Calculated properties

When NaLiBe2As2 in P-3m1 is calculated with TASK, the m<sub>h</sub>* (harmonic average over directions) is 0.357 m_e.

We ran DFT (PBEsol) on orthorhombic Pb<sub>2</sub>CdSSe<sub>2</sub> in #44 (remark: doubtful: the gap is so narrow that the bands may be inverted) and found that its m<sub>h</sub>* (harmonic average over directions) is 0.239 m_e.

We ran DFT (PBEsol) on orthorhombic ZnVO<sub>3</sub> in #63 (remark: doubtful) and found that its m<sub>h</sub>* (harmonic average over directions) is 8.358 m_e.

We ran DFT (LDA) on O3-NiO<sub>2</sub> and found that its m<sub>h</sub>* (harmonic average over directions) is 3.667 m_e.

When an atomically thin sheet of monoclinic NaTaOCl<sub>4</sub> in #12 (2-layer) is calculated with r2SCAN+rVV10 (remark: doubtful: the cells may differ in a second way, such as a distortion that only some of them made, so their differences needn't come from the stated change), the m<sub>h</sub>* (harmonic average over directions) is 2.319 m_e.

When monoclinic KAlS<sub>2</sub> in #15 is calculated with DFT (r2SCAN), the m<sub>h</sub>* (harmonic average over directions) is 2.366 m_e.

We ran HSEsol on monoclinic La<sub>4</sub>Y<sub>2</sub>C<sub>3</sub>Se<sub>3</sub> in #12 and found that its m<sub>h</sub>* (harmonic average over directions) is 0.346 m_e.

We ran r2SCAN+D3(BJ) on an atomically thin sheet of triclinic ZnPS<sub>3</sub> in #2 (layer number N = 1) (remark: doubtful) and found that its m<sub>h</sub>* (harmonic average over directions) is 0.774 m_e.

We ran rVV10 on an atomically thin sheet of monoclinic AsSe<sub>2</sub> in #12 (2-layer) and found that its m<sub>h</sub>* (harmonic average over directions) is 0.198 m_e.

We ran DFT (r2SCAN) on monoclinic Sc<sub>2</sub>Ga<sub>4</sub>AlInO<sub>12</sub> in #5 (remark: doubtful) and found that its m<sub>h</sub>* (harmonic average over directions) is 2.386 m_e.

We ran DFT (r2SCAN) on cubic BaSrSi in #216 (remark: doubtful) and found that its m<sub>h</sub>* (harmonic average over directions) is 0.669 m_e.

We ran DFT (r2SCAN) on monoclinic Mg<sub>2</sub>CdZnSe<sub>4</sub> in #8 and found that its m<sub>h</sub>* (harmonic average over directions) is 0.456 m_e.

When rhombohedral LaYScAlO<sub>6</sub> in #146 is calculated with DFT (PBEsol), the m<sub>h</sub>* (harmonic average over directions) is 1.796 m_e, the polycrystalline shear modulus in the Voigt-Reuss-Hill approximation is 70.90 GPa, the VRH Young's modulus is 184.3 GPa, the elastic stiffness coefficient c<sub>11</sub> is 294.0 GPa, the elastic stiffness coefficient c<sub>12</sub> is 115.1 GPa and the elastic stiffness coefficient c<sub>13</sub> is 84.17 GPa.

When monoclinic InAl<sub>2</sub>GaAs<sub>2</sub>Sb<sub>2</sub> in #8 is calculated with DFT (r2SCAN), the m<sub>h</sub>* (harmonic average over directions) is 0.187 m_e, the polycrystalline shear modulus in the Voigt-Reuss-Hill approximation is 33.69 GPa, the VRH Young's modulus is 84.98 GPa, the E<sub>mix</sub> (ref. InAl<sub>3</sub>As<sub>2</sub>Sb<sub>2</sub> and InGa<sub>3</sub>As<sub>2</sub>Sb<sub>2</sub>, both Cm) is -8.511 meV per atom, the ν<sub>VRH</sub> is 0.261 and the empirically estimated Vickers hardness is 5.087 GPa.

We ran AM05 on cubic Ba<sub>4</sub>SO<sub>3</sub> in #215 (remark: doubtful) and found that its m<sub>h</sub>* (harmonic average over directions) is 2.686 m_e.

When tetragonal Zn<sub>2</sub>SiGeP<sub>4</sub> in #82 is calculated with DFT (r2SCAN), the m<sub>h</sub>* (harmonic average over directions) is 0.293 m_e, the polycrystalline shear modulus in the Voigt-Reuss-Hill approximation is 57.45 GPa, the VRH Young's modulus is 141.8 GPa, the E<sub>mix</sub> (ref. ZnSiP<sub>2</sub> and ZnGeP<sub>2</sub>, both I-42d) is 0.214 meV per atom, the ν<sub>VRH</sub> is 0.234 and the longitudinal wave velocity of the polycrystalline aggregate is 6.596 km s⁻¹.

When Ba2BiNbO6 in C2/m is calculated with DFT (r2SCAN) (remark: doubtful), the m<sub>h</sub>* (harmonic average over directions) is 0.390 m_e.

When monoclinic BaSr<sub>3</sub>Sn<sub>2</sub>O<sub>8</sub> in #8 is calculated with DFT (PBEsol) (remark: doubtful), the m<sub>h</sub>* (harmonic average over directions) is 4.648 m_e.

When monoclinic Na<sub>6</sub>H<sub>2</sub>ClF<sub>3</sub> in #8 is calculated with DFT (r2SCAN) (remark: doubtful), the m<sub>h</sub>* (harmonic average over directions) is 2.207 m_e.

When tetragonal Al<sub>2</sub>MoO<sub>6</sub> in #136 is calculated with r2SCAN-L, the m<sub>h</sub>* (harmonic average over directions) is 1.819 m_e.

When an atomically thin sheet of rhombohedral Sn<sub>2</sub>PtSe<sub>6</sub> in #148 (2-layer) is calculated with r2SCAN+rVV10 (remark: doubtful: two programs disagree under rev-vdW-DF2), the m<sub>h</sub>* (harmonic average over directions) is 1.512 m_e.

When orthorhombic Cs<sub>2</sub>MgSn in #63 is calculated with vdW-DF (remark: doubtful: the gap is so narrow that the bands may be inverted), the m<sub>h</sub>* (harmonic average over directions) is 0.885 m_e.

When Al5NAs4 in Cm is calculated with DFT (LDA) (remark: doubtful), the m<sub>h</sub>* (harmonic average over directions) is 0.451 m_e.

We ran DFT (PBEsol) on monoclinic FrAg<sub>2</sub>CuS<sub>2</sub> in #12 and found that its m<sub>h</sub>* (harmonic average over directions) is 0.604 m_e.

We ran r2SCAN+D3(BJ) on a sheet of ScOCl in Pmmn (2 layers) (remark: doubtful) and found that its m<sub>h</sub>* (harmonic average over directions) is 0.738 m_e.

We ran rVV10 on orthorhombic Sb<sub>2</sub>OS<sub>2</sub> in #36 and found that its m<sub>h</sub>* (harmonic average over directions) is 0.419 m_e.

We ran r2SCAN+rVV10 on orthorhombic HgZn<sub>4</sub>Te<sub>5</sub> in #44 and found that its m<sub>h</sub>* (harmonic average over directions) is 0.222 m_e.

When HgMg2SeSTe in Cm is calculated with hybrid DFT (HSE06), the m<sub>h</sub>* (harmonic average over directions) is 0.269 m_e and the E<sub>mix</sub> (ref. HgMg<sub>2</sub>Se<sub>2</sub>Te and HgMg<sub>2</sub>S<sub>2</sub>Te, both P3m1) is -1.505 meV per atom.

We ran DFT (PBEsol) on tetragonal Pt<sub>2</sub>OCl<sub>2</sub> in #141 and found that its m<sub>h</sub>* (harmonic average over directions) is 1.544 m_e.

When tetragonal Zr<sub>2</sub>FePtSb<sub>2</sub> in #122 is calculated with DFT (PBEsol), the m<sub>h</sub>* (harmonic average over directions) is 1.155 m_e.

When an atomically thin sheet of rhombohedral Ga<sub>2</sub>SnI<sub>6</sub> in #146 (2-layer) is calculated with DFT (LDA), the m<sub>h</sub>* (harmonic average over directions) is 5.543 m_e.

We ran HISS on an atomically thin sheet of monoclinic SrPb<sub>2</sub>O<sub>2</sub>Cl<sub>2</sub> in #12 (layer number N = 1) (remark: doubtful) and found that its m<sub>h</sub>* (harmonic average over directions) is 7.687 m_e.